Computed values

Within HSE06, CaPt2Ge2 (P4/nmm) (remark: not checked against measurements; the lattice has imaginary phonons at 295 K in one or more functionals) is found to have a ballistic-limit conductance per cross-sectional area, current crossing the (001) plane of 0.215 ×10¹⁵ S/m², a ballistic-limit conductance per cross-sectional area, current crossing the (100) plane of 0.664 ×10¹⁵ S/m², a ballistic-limit conductance per cross-sectional area, current crossing the (110) plane of 0.664 ×10¹⁵ S/m², a ballistic-limit conductance per cross-sectional area, current crossing the (101) plane of 0.629 ×10¹⁵ S/m², a ballistic-limit conductance per cross-sectional area, current crossing the (111) plane of 0.645 ×10¹⁵ S/m² and an orientation-averaged ballistic conductance per unit area of 0.554 ×10¹⁵ S/m².
a 4-atom Ir cluster on the bare α-MoO3(010) surface (best structure from the search, no reaction with the substrate) was studied in HSE06+D3(BJ)//r2SCAN+rVV10 (remark: the same calculation in r2SCAN+rVV10 missed its lab check; rests on an intact structure that is metastable against reacting with the surface; the program warned about an electronic state), where its per-atom dissociation energy of the supported cluster into isolated adatoms equals 0.30 eV, its binding energy per atom relative to free atoms (positive = bound) equals 4.18 eV and its reaction energy for dissociation into adsorbed fragments of 2 and 2 atoms equals 0.82 eV.
Within r²SCAN, a Ga atom (bonded to 4 O; 2.22 Å from the defect) at interstitial H (charge -1; as a hydroxyl; nearest metals Ga at 2.2 Å, Ga at 2.3 Å, Ga at 2.6 Å, Zn at 2.7 Å and Ga at 2.8 Å) in amorphous InGaZnO4 (cooled at 270 K/ps) (remark: such values missed their lab check; a learned potential made the glass; metals trap two of the electrons, and in HSE06 such forms are almost never as stable as charge +1; includes a lasting rearrangement of the glass) is found to have a ⁷¹Ga quadrupole coupling constant (C_Q) of 10.2 MHz and a η (EFG) of 0.41.
Within r2SCAN on HSE06 geometries, the O_i–N_i pair in 4H-SiC (4H polytype, charge +2, spin 1/2, about Cs symmetry, nucleus: Si with 4 C at 1.86 to 1.97 Å, 2.81 Å from the atom with the most spin, mean of 2 alike) (remark: the isotropic part lacks core polarization) is found to have an A_iso(²⁹Si) of -45.9 MHz and a b(²⁹Si) (A∥ = a + 2b) of -8.52 MHz.
Within rev-vdW-DF2//r2SCAN+rVV10, a neutral Ge atom on Si's site in H-terminated Si(001)-(2×1) under +1.5% biaxial strain (lateral cell area of 2.44 nm²) (remark: r2SCAN+rVV10 missed its lab check) is found to have an energy change on moving the atom from the ninth to the sixth layer of 0.00 eV.
Within r²SCAN, an O atom (of a hydroxyl; neighbours Zn at 1.95 Å (which has 4 O), Zn at 2.03 Å (4 O), In at 2.18 Å (5 O); H at 0.969 Å; 0.97 Å from the defect) at interstitial H (charge -1; as a hydroxyl; nearest metals Zn at 2.3 Å, Zn at 2.5 Å, In at 2.5 Å, In at 2.8 Å and Ga at 3.0 Å) in amorphous In-Ga-Zn oxide (In:Ga:Zn = 3:1:1) (remark: not checked against measurements; a learned potential made the glass; metals trap two of the electrons, and in HSE06 such forms are almost never as stable as charge +1; includes a lasting rearrangement of the glass; without the cell's charged background, about 0.2 eV higher per unit of positive charge; with the core hole its sign may differ) is found to have an initial-state O 1s core-level binding energy shift relative to the O average in the defect-free film of 1.06 eV and a defect-induced initial-state shift in the O 1s binding energy of the same atom of 0.52 eV.
SiCl3I adsorbed on the Ni/Si-terminated NiSi(111) surface was studied in optB88-vdW//rev-vdW-DF2 (remark: the same calculation in rev-vdW-DF2 missed its lab check on binding energies), where its Gibbs adsorption energy within the harmonic approximation at 200 °C and 10 Pa equals 0.61 eV, its Gibbs adsorption energy within the harmonic approximation at 300 °C and 10 Pa equals 0.86 eV and its Gibbs adsorption energy within the harmonic approximation at 400 °C and 10 Pa equals 1.11 eV.
Within LDA, wurtzite AlN:Mg,Zr (12.5 cation% Mg, 12.5 cation% Zr, substituted as whole cation columns along c) (Al36Mg6Zr6N48 supercell, cell relaxed to zero stress, no domain walls) (remark: not checked against measurements) is found to have an elastic constant C11 of 327 GPa, an elastic constant C12 of 149 GPa, an elastic constant C13 of 121 GPa, an elastic constant C33 of 277 GPa and an elastic constant C44 of 102 GPa.
the intermediate in the aqueous cleavage of the Si-C bond of Si(OH)3-CH2SiH3 (a cluster model of SiC or SiCO) by water (helped by ethylenediamine) (3 further explicit waters, etchant at 1 mol/L, associative path; at this point: adduct) was studied in B3LYP-D4/C-PCM, where its Si–C distance to the leaving group equals 1.896 Å.
SiClOC(CH3)(CHC(CH3)(O))(a) → SiOC(CH3)(CHC(CH3)(O))(a) + Cl(a) on CoSi2 (111) with Si termination was studied in rev-vdW-DF2 (remark: not checked against measurements), where its surface reaction energy ΔE, each adsorbate in its own cell equals 0.51 eV.
Si–Si scission by aqueous HF/H3O⁺ in Si(SiH3)F2-SiH3 (Si cluster model) (with 3 extra water molecules treated explicitly, 1 mol L⁻¹ preassembled etchant, via an associative pathway) was studied in ωB97M-V/SMD//B3LYP-D4 (remark: this method missed its lab check; the change with temperature is unreliable), where its ΔG‡(80 °C, largest rise from reactants or any earlier minimum) equals 117.1 kJ mol⁻¹ and its common logarithm of the transition-state theory (TST) rate per bond per second with 1 molar pre-associated etchant at 80 °C equals -4.5.
Within harmonic transition-state theory on optB88-vdW//rev-vdW-DF2, the reaction TaH* + H* → Ta* + H2* on N-terminated ε-TaN(10-11) (remark: the same calculation in rev-vdW-DF2 missed its lab check on barriers; probably too high; no saddle, and the path may rise further; a reactant or product has no intact minimum) is found to have a lg(kf/s⁻¹) at 200 °C, site-normalised, unit coverages of -5.1, a lg(kf/s⁻¹) at 300 °C, site-normalised, unit coverages of -1.2 and a lg(kf/s⁻¹) at 400 °C, site-normalised, unit coverages of 1.5.
An O atom (bonded to 2 In and 1 Ga; 2.82 Å from the defect) at an O vacancy (charge 0; the missing O was bonded to 1 In and 2 Ga; nearest metals Ga at 1.4 Å, Ga at 2.0 Å, In at 2.1 Å, Ga at 3.4 Å and Ga at 3.4 Å) in amorphous ternary oxide containing indium and gallium in a mole ratio of 1 to 2 was studied in LAK on r2SCAN geometries (remark: such values missed their lab check; a learned potential made the glass), where its ¹⁷O quadrupole coupling constant (C_Q) equals 3.80 MHz.
Within HISS, substitutional F at the O site in a-InGaZnO with In:Ga:Zn = 2:1:2 (mean over sites, EF = E_CBM, vs. ½F2 and ½O2) (remark: a learned potential made the glass; not checked against measurements; some sites trap no further electrons) is found to have a ΔEf (charge +1) of -0.63 eV.
Within PBE0-D3(BJ)//ωB97X-D3(BJ), the dissociative attachment of a free electron to CCl2BrI (gas phase, products CClBrI⁻ and Cl) (remark: not checked against measurements) is found to have a thermochemical onset at 0 K of 0.64 eV.
The etch step (*N)2(*NH)SiCl + HF(g) → (*N)2(*NH)SiF + HCl(g) (HF replacing Cl) on (0001) surface of β-Si3N4 terminated by NH2 (6.0 nm⁻²) and NH (6.0 nm⁻²) (1.50 nm² slab model) was studied in r2SCAN+rVV10 (remark: so low a frequency is only rough), where its ν_imag(TS) (lower bound) equals 102 cm^-1.
Within PBEsol, the Σ99 (557)[1-10] symmetric tilt grain boundary in diamond-cubic Si (remark: not checked against measurements; a lower structure may exist; may depend on the cell's size) is found to have a work of separation into two free surfaces of 2.60 J/m2.
Within PBEsol, interstitial O at the (011) twin boundary in C54 TiSi2 (0.88 solute atoms per nm², with a the shortest axis and c the longest) (remark: not checked against measurements) is found to have an energy of segregation from the same kind of site in bulk TiSi2 to the most stable site (negative if bound) of -0.72 eV.
Within RPBE, a lone silver adatom on otherwise adsorbate-free β-Mo2N(001) (remark: the same calculation in r2SCAN+rVV10 missed its lab check on barriers) is found to have a hopping barrier along the easiest diffusion direction of 0.605 eV and an Ea for hopping along the second-fastest diffusion direction of 0.665 eV.
Within HSE06, the La-Pd-Ga compound LaPdGa6 (P4/mmm, no. 123) (r2SCAN-optimized geometry) is found to have a ballistic-limit conductance per cross-sectional area, current crossing the (001) plane of 0.257 ×10¹⁵ S/m², a ballistic-limit conductance per cross-sectional area, current crossing the (100) plane of 0.477 ×10¹⁵ S/m², a ballistic-limit conductance per cross-sectional area, current crossing the (110) plane of 0.451 ×10¹⁵ S/m², a ballistic-limit conductance per cross-sectional area, current crossing the (101) plane of 0.444 ×10¹⁵ S/m² and a ballistic-limit conductance per cross-sectional area, current crossing the (111) plane of 0.436 ×10¹⁵ S/m².
An O atom (bonded to C and Al, and to Ru of the surface) of intact adsorbed AlMe2(OiPr) on adsorbate-free Ru (0001) facet (0.99 nm⁻² coverage) was studied in RPBE ΔSCF on r2SCAN+rVV10 geometries (remark: not checked against measurements; at best metastable, as a reacted form is lower), where its core-level O 1s binding-energy shift (relative to O bonded to C and Al in gaseous AlMe2(OiPr), after adding the adsorbate-free surface's work function) equals -0.46 eV.
Within HSE06 on r2SCAN+rVV10 geometries, polar orthorhombic (Pca21) HfO2 with Ca on 3.12% of the cation sites and compensating vacancies on 1.56% of the O sites ((001) film at -1% biaxial strain, one quasi-random Hf31CaO63 cell, lowest unconstrained path found for polarization reversal in 32 formula units) (remark: not checked against measurements; the path passes a structure below both polar states) is found to have an energy barrier for polarization reversal of 34.0 meV per formula unit.
HCHO on the (101) face of low-cristobalite SiO2 bearing 4.9 single silanol groups per nm² (adsorbed as the whole molecule, 0.61 per square nanometre) was studied in r2SCAN+rVV10 (remark: at best metastable, as a reacted form is lower in r2SCAN+rVV10), where its Q_Bader(adsorbate), net equals 0.02 e and its shift in the local vacuum level above the surface upon adsorption equals -0.26 eV.
Within rev-vdW-DF2, a 2-atom Pt cluster on the bare α-Al2O3(0001) surface (best structure from the search, no reaction with the substrate) (remark: the same calculation in r2SCAN+rVV10 missed its lab check; the program warned about an electronic state; the flat form isn't level) is found to have a binding energy per atom relative to free atoms (positive = bound) of 3.34 eV.